Simulation summary

Task: estimate the DFT-r2SCAN result for NbO (R-3m).
Answer: lowest optical-branch frequency at the BZ center (negative for an imaginary mode) 265.0 1/cm

Task: estimate the DFT-PBEsol result for CaMgSn2O6 (#44).
Answer: electron effective mass m* 0.31 mₑ

Q: What does HISS give for Hf4PtZn (Cmmm)?
A: The DOS within ~0.2 eV of E_F is 0.455 states/eV per atom.

Task: estimate the DFT-PBEsol result for Ag2Ga2SSe3 (#5).
Answer: lowest optical-branch frequency at the BZ center (negative for an imaginary mode) 23.59 1/cm

Q: What does DFT-HSE06 give for RbCd4P2As (#166)?
A: The calculated smallest valence-to-conduction band gap at the same k-point is 0.561 eV.

Task: estimate the HSE06+D3(BJ) result for FeTaSe3 (#11) (remark: not the ground state).
Answer: enthalpy of formation -0.71 eV/atom

Task: estimate the DFT-PBEsol result for Cu6TaVS8 (#115).
Answer: V/N 19.4 Å^3/atom

Q: What does DFT-PBEsol give for BaAl (Cmcm)?
A: The D_calc is 3.826 g/cc, the average nearest-neighbor distance is 3.056 Å, the lattice parameter along the a axis is 5.299 Å, the b is 11.61 Å, the unit-cell edge length c is 4.635 Å and the mean distance d_avg of the 7 nearest atoms from the Ba site is 3.608 Å.
As measured, BaAl (phase not stated) has a density of 3.924 g/cm³ (X-ray density).